First-principles data

compound & symmetry & functional & remark & electron band mass [m0] \\
\hline
orthorhombic AgSeSrTe$_2$Y & Cmcm, no. 63 & HLE16 & - & 0.73 \\
BeZnSn2P2As2 & P1 & PBEsol & doubtful & 0.22 \\
BaSrLaRuO6 & R3 & r²SCAN & not the ground state & 0.91 \\
K2MgSnS4 & I-42m & HSE06 & - & 0.38 \\